| crystal | symmetry | case | theory | remark | ΔE_f [eV atom⁻¹] |
|---|---|---|---|---|---|
| Pb4CdS4Se | R3m, #160 | - | hybrid DFT (HSE06) | - | -0.56 |
| Mo2WCo3AlGe2 | Pm | - | hybrid DFT (HSE06) | doubtful: it includes the strain energy of another functional's geometry | 0.18 |
| Pt2Ag | Cmcm, #63 | - | rSCAN | doubtful: it includes the strain energy of another functional's geometry | 0.02 |
| Sr2Cu2CdO2Se2 | I4/mmm | - | DFT (r2SCAN) | - | -1.49 |
| BaLaFeTiO6 | I-4, #82 | - | DFT (r2SCAN) | not the ground state | -3.10 |
| TiCo3Pt5 | Imm2, #44 | - | OFR2 | doubtful: it includes the strain energy of another functional's geometry | -0.35 |
| Nb3TiSi2Sn2 | P-3m1, #164 | P-3m1 ordered phase, 5% dissimilar pairs | SCAN | doubtful: it includes the strain energy of another functional's geometry | -0.29 |
| C2CdN2Se2 | P2_1/c, #14 | - | PET-OMat-S (machine-learned potential) | doubtful: it includes the strain energy of another functional's geometry | 0.22 |